* Hg2MgTe3 [Imm2, No. 44], at p = 2 GPa: PBEsol+D3(BJ) calculated bandgap energy 0.61 eV
* Au2KNaS2 [Amm2, No. 38]: QSGW calculated bandgap energy 3.79 eV